Simulation summary

compound & space group & case & functional & remark & result \\
\hline
alpha-quartz O₂Si & P3₂21, no. 154 & As replacing Si paired with Mg replacing Si & hybrid DFT (HSE06) & the host may rearrange around As_Si–Mg_Si(+1) & ε(+/0) − Ev 1.37 eV; Ec − ε(+/0) 6.41 eV \\
rock-salt PbSe & Fm-3m & interstitial Pb & hybrid DFT (HSE06) & further charges may be stable & ε(2+/+) − Ev 0.72 eV; Ec − ε(2+/+) 0.00 eV; ε(+/0) − Ev 0.72 eV; Ec − ε(+/0) 0.00 eV \\
wurtzite InSb & - & C replacing Sb & r2SCAN+rVV10 with HSE06 band edges & - & ε(0/−) − Ev 0.03 eV; Ec − ε(0/−) 0.34 eV \\
beta-Ga₂O₃ & - & C replacing O paired with In replacing Ga & hybrid DFT (HSE06) & the host may rearrange around C_O–In_Ga(+2) & ε(3+/2+) − Ev 2.19 eV; Ec − ε(3+/2+) 1.99 eV; ε(2+/0) − Ev 2.32 eV; Ec − ε(2+/0) 1.87 eV \\